| crystal | space group | theory | remark | enthalpy of mixing ΔH_mix from the P-6m2 end members CsRbBr2 and CsRbI2 [meV atom⁻¹] |
|---|---|---|---|---|
| BrCs2I3Rb2 | Cm | HSE06 hybrid DFT | doubtful: it includes the strain energy of another functional's geometry | 5.607 |